First-principles data

tetragonal MoGaSb (molybdenum gallium antimonide) (space group I4mm)
functional: AM05
mean density of states in a window of roughly ±0.2 eV centred on EF: 0.220 states/eV per atom
⟨vF⟩: 3.492 10⁵ m/s
polarization-averaged intraband plasma energy: 1.926 eV
intraband plasma energy for polarisation parallel to the basal plane: 1.765 eV
intraband plasma frequency ωp (E ∥ c): 2.214 eV
orientationally averaged ρλ figure of merit: 53.79 10⁻¹⁶ Ω m²

triclinic Ag-Al compound AgAl7 (space group P-1)
functional: PET-OMAD-S (machine-learned potential)
lowest zone-center optical phonon frequency (negative if imaginary): 84.17 1/cm

AgV2Ga4 (space group I4/mmm)
functional: hybrid DFT (HSE06)
calculated band-gap energy: 0.0 eV

cubic Ir-Ru compound IrRu3 (space group Pm-3m)
functional: DFT (r2SCAN)
total EPC strength λ: 0.640
electron MFP at 300 K: 6.154 nm

NbPtZn (space group P-6m2)
functional: PET-MAD-S 1.6 (machine-learned potential)
formation enthalpy: -0.6 eV per atom

Mg3TiRh4 (space group P4/mmm)
functional: AM05
calculated band-gap energy: 0.0 eV

tetragonal CdNa2SiSe4 (space group I-42m)
functional: DFT (PBEsol)
formation enthalpy: -0.8 eV per atom

trigonal CsKRb2Te2 (cesium potassium rubidium telluride) (space group P-3m1)
functional: DD-RSH-CAM
calculated smallest direct gap: 2.988 eV

Ba2ZrTiO6 (space group Fm-3m)
functional: DFT (PBEsol)
remark: doubtful: two programs disagree under PBEsol
ε(0): 115

zinc-blende CdTe (space group F-43m), +4.5% uniaxial strain along [110]
functional: PBEsol+D3(BJ)
E_strain: 7.555 meV/atom
uniaxial stress (tension positive): 1.637 GPa

rhombohedral Sb2S2Se (space group R-3m)
functional: rev-vdW-DF2
lowest zone-center optical phonon frequency (negative if imaginary): 56.52 1/cm

tetragonal Ta-Pd-Ni compound TaPd2Ni (space group P4/mmm), (001)-plane biaxial strain: -2.4%
functional: DFT-LDA
mean density of states in a window of roughly ±0.2 eV centred on EF: 1.671 states/eV per atom
⟨vF⟩: 1.846 10⁵ m/s
maximum atom-resolved spin moment: 0.000 μB
E_strain: 19.03 meV/atom
average in-plane stress (σxx + σyy)/2 (tensile > 0): -9.625 GPa

PtPd3 (space group I4/mmm)
functional: hybrid DFT (HSE06)
remark: doubtful: it includes the strain energy of another functional's geometry
relative energy vs. the Pm-3m polymorph: 10.30 meV/atom

monoclinic PtPdS4 (platinum palladium sulfide) (space group P21/c)
functional: rVV10
lowest zone-center optical phonon frequency (negative if imaginary): 16.02 1/cm

orthorhombic La-Au-Al compound LaAuAl (space group Imm2)
functional: hybrid DFT (HSE06)
remark: doubtful: it includes the strain energy of another functional's geometry
formation enthalpy: -0.8 eV per atom

tetragonal Mg2YSi2 (magnesium yttrium silicide) (space group P4/mmm), (001)-plane biaxial strain: -0.8%
functional: WC
mean density of states in a window of roughly ±0.2 eV centred on EF: 0.370 states/eV per atom
E_strain: 1.433 meV/atom
average in-plane stress (σxx + σyy)/2 (tensile > 0): -1.273 GPa

tetragonal Mg3BN3 (space group P4/mmm)
functional: PBEsol on HSE06 bands with spin–orbit coupling
spherically averaged electron mobility μn (300 K): 177.1 cm²/Vs
electron mobility in the ab plane at 300 K: 213.4 cm²/Vs
electron mobility μe in the c direction at 300 K: 104.6 cm²/Vs
average electron mobility in the strained plane at 300 K: 213.4 cm²/Vs
out-of-plane component of the electron mobility μn under in-plane strain (300 K): 104.6 cm²/Vs

tetragonal MgZnS2 (magnesium zinc sulfide) (space group I-42d), [110] axis strained uniaxially by +2%
functional: PET-OMat-S (machine-learned potential)
lowest zone-center optical phonon frequency (negative if imaginary): 98.63 1/cm

AlB2-type TaB2 (space group P6/mmm)
functional: LDA (VWN)
mean density of states in a window of roughly ±0.4 eV centred on EF: 0.332 states/eV per atom

triclinic SnGe7Si4 (space group P1)
functional: MACE-MPA-0 (machine-learned potential)
lowest zone-center optical phonon frequency (negative if imaginary): 71.96 1/cm

orthorhombic W-Zn-Cd-Ga compound W3Zn2CdGa6 (space group Fmmm)
functional: DFT (r2SCAN)
remark: without LO-TO splitting
highest optical phonon frequency at Γ: 246 1/cm

Ba2AlTaO6 (space group Fm-3m)
functional: TPSS
calculated band-gap energy: 3.8 eV

TiZr3SSe7 (space group P3m1)
functional: HSE06+D3
cell volume per atom: 25 Å3/atom

orthorhombic InYO3, (010)-plane biaxial strain: +0.8%
functional: DFT (PBEsol)
E_strain: 1.173 meV/atom
average in-plane stress (σxx + σyy)/2 (tensile > 0): 1.810 GPa